α-cristobalite SiO2(101) with 4.9 single silanols per nm², etch step (*NH)(*O)2SiF + HF(g) + HF(g) → (*O)2SiF2···*NH2 + HF(g) (HF adding across the Si-N back bond, with a second HF as the proton's relay; NH in place of one of the site's O neighbours), 1.63 nm² cell / RPBE//r2SCAN+rVV10 (remark: not checked against measurements; a better way to the gas may need less) / E_des of the gaseous product: 0.48 eV
clean (110) facet of W, reaction RuCpEt(CO)2 → C9H9O2Ru* + H* (by C-H scission; RuCpEt(CO)2 = dicarbonyl(cyclopentadienyl)(ethyl)ruthenium), surface cell area 1.13 nm², p = 10 Pa / transition-state theory on r2SCAN+rVV10 (remark: this method missed its lab check on sticking probabilities) / Arrhenius activation energy E_a with the adsorbed state as initial state, T = 250 °C: 0.10 eV / log10 of the pre-exponential factor for the reaction from the adsorbed state in s⁻¹ at 250 °C: 13.1 / lg(k/s⁻¹) for the reaction starting from the adsorbed state, 250 °C: 12.2 / log10 k_r (reverse reaction, k_r in s⁻¹) at 250 °C: 4.3 / log10 of the probability of reaction per gas-surface collision at 250 °C: 0.0
rutile TiO2 with 1 Al for Ti and 1 F for O in 8 formula units, lowest arrangement found, (101) film clamped to the lattice of SnO2, space group P1 / LDA (remark: not checked against measurements; for one orientation of the dopants) / deformation energy vs. the unstressed lattice: 145.0 meV per formula unit / in-plane stress (σ_xx + σ_yy)/2 (tensile positive): 12.9 GPa / film in-plane strain set through the basal cell parameter (positive in tension): 4.13 % / in-plane epitaxial strain applied through c (positive for tension): 9.52 %
gas-phase reaction TaCl4(OtBu) → TaCl3(OtBu) + Cl / PBE0-D3(BJ) / bond dissociation enthalpy at 298 K: 379.6 kJ/mol / molar reaction entropy Δ_rS_m at 298 K and 1 bar: 152 J/(mol K)
SiC (silicon carbide) (P63mc), 4H, compression ∥ [0001], uniaxial stress condition / r2SCAN (remark: past the first instability in r2SCAN) / ε_trans along [2-1-10] at ε_axial = −24%: 6.1 % / ε_trans along [2-1-10] at ε_axial = −26%: 7.3 % / ε_trans along [2-1-10] at ε_axial = −28%: 8.8 % / ε_trans along [2-1-10] at ε_axial = −30%: 10.6 %
wurtzite-structure ZnO containing 4.17 at.% sodium and 4.17 at.% gallium relative to total cations, zero stress, one Zn44Na2Ga2O48 special quasirandom structure (SQS) / r2SCAN+rVV10 / mass per unit volume: 5.615 g cm⁻³ / effective frequency of polar phonons polarized perpendicular to c: 402 1/cm / effective polar phonon frequency parallel to c: 377 1/cm
[InBr(H2O)5]²⁺(aq), singlet with an octahedral ligand arrangement / ωB97M-V/SMD//B3LYP-D4 with no outer waters / partial charge on In from IAO population analysis: 1.52 e / partial charge of the coordinated bromine atom in the intrinsic atomic orbital basis: -0.44 e / mean q_IAO per H₂O ligand: 0.19 e / most positive IAO partial charge among the hydrogen atoms: 0.446 e
amorphous Si2N2O with 1.7 NH2, 3.4 OH and 3.4 NH per nm², band of the bend of OH bonded to Si (mixed with the antisymmetric Si-N stretch of NH bonded to two Si; the 2nd highest in wavenumber of 3 such; one mode per cell), 1.2 nm² cell / r2SCAN+rVV10 (remark: such values missed their lab check in r2SCAN+rVV10; one small patch, and a learned potential made the glass) / ν̃_harm: 918 1/cm
monoclinic gallium(III) oxide, Si_{Ga}-H_{i} complex, q = 0, 4-coordinate Ga site, point group C1 / HSE06 at r2SCAN's lattice / d(Si–H) at the defect: 1.557 Å
hydroxylated m-ZrO2(-111) with 4.5 bridging OH/nm², reaction C4H12NOSi* + H2O → C4H13NOSi + OH* at a full inhibitor layer of bis(dimethylamino)dimethylsilane (bound by SiMe2(NMe2)2 + H* → SiC4H12N* + C2H7N; 2.3 per nm²), surface cell area 1.33 nm², p = 10 Pa / transition-state theory on HSE06-D3(BJ)//r2SCAN+rVV10 (remark: r2SCAN+rVV10 missed its lab check on layers' densities and losses; a higher saddle may lie on the way) / Arrhenius activation energy E_a with the adsorbed state as initial state, T = 250 °C: 1.48 eV / lg(k/s⁻¹) for the reaction starting from the adsorbed state, 250 °C: -1.6 / log10 k_r (reverse reaction, k_r in s⁻¹) at 250 °C: 3.1 / log10 of the probability of reaction per gas-surface collision at 250 °C: -10.2
amorphous indium gallium oxide with an atomic In:Ga ratio of 1:2, O atom (bonded to 1 In and 2 Ga; to 3 Ga without the defect; 1.99 Å from the defect) at an O vacancy (charge +2; the missing O was bonded to 2 In and 1 Ga; nearest metals Ga at 2.1 Å, In at 2.4 Å, In at 2.7 Å, Ga at 3.0 Å and Ga at 3.4 Å) / r2SCAN (remark: not checked against measurements; a learned potential made the glass; without the cell's charged background, about 0.2 eV higher per unit of positive charge; with the core hole its sign may differ) / O 1s XPS binding energy shift (initial-state approximation) referenced to the mean of all O sites in the defect-free film: 0.45 eV / initial-state O 1s core-level binding energy shift relative to the same atom in the defect-free structure: 0.28 eV
decomposition of adsorbed H2O to adsorbed OH and adsorbed H on silicon-terminated CoSi2(111) with 16.1 preadsorbed silicon atoms per square nanometer, surface cell area 1.12 nm² / harmonic transition-state theory on RPBE//rev-vdW-DF2 / log10 k_fwd (s⁻¹) at 200 °C: 6.6 / log10 k_fwd (s⁻¹) at 300 °C: 7.2 / log10 k_fwd (s⁻¹) at 400 °C: 7.7 / log10(k_rev/s⁻¹) at 300 °C, per site at unit coverages: -1.4 / reactive sticking coefficient at 300 °C (log10): -7.2